DFT results

LDA predicts that Br3I5Li2Y2 [Cm] (remark: doubtful: it includes the strain energy of another functional's geometry) has an energy of mixing from LiYI4 and LiYBr4 in the P2/m structure of 4.463 meV/atom.

PBEsol predicts that a Pt substitutional on Rh (9-fold site) in Al5Rh2 [P63/mmc] (1 out of 8) has a substitution energy of 0.1 eV.

PBEsol+DMFT predicts that a Bi substitutional on vanadium in N4VZr3 [R-3m] (1 out of 4) has a largest lasting moment of a d shell in the paramagnet of 2.239 μB and a largest instantaneous moment of a d shell of 2.603 μB.

PBEsol gives the (010) surface of In5P4Sb [Cm] (8.5 Å film) a surface energy of 0.6 J/m².

HSE06 gives the (001) surface of Sc2InN3 [Cmcm] (9.1 Å film) a surface energy of 1.1 J/m².

r2SCAN gives the AuCuSn (100) surface [I4/mmm] (4.1 Å thick film) a work function of 4.3 eV.

r2SCAN predicts that a slab cut parallel to the (100) plane of In5Nb2 (thickness ≈ 10 Å) has a work function of 4.2 eV.

HSE06 predicts that the AlCu2Hf (10-10) surface [P63/mmc] (3.6 Å thick film) has a work function of 3.6 eV.

PBEsol gives the (001) surface of GaSb [P42/mnm] (6.5 Å film) a surface energy of 0.5 J/m².

r2SCAN predicts that a neutral S monovacancy (next to 2 Ta and 1 Zr) in a sheet of S6TaZr2 (27 atoms/cell) has a height between the outermost atoms of 3.169 Å, a mean outward shift of the defect site's first shell of neighbours of 0.411 Å and a largest shift of a host atom of 0.474 Å.

r2SCAN gives a neutral P monovacancy in CaFeP2Ru [I-4m2] (25 atoms/cell) (remark: doubtful) a density of states within about 0.4 eV of the Fermi level of 0.475 states/eV per atom, a spin polarisation near the Fermi level of -7.16 %, a net spin moment of the cell of 2.887 μB and a largest spin moment on one atom of 2.076 μB.

AM05 gives the trirutile zinc tantalate (001) surface (4.6 Å thick film) a surface energy of 2.7 J/m².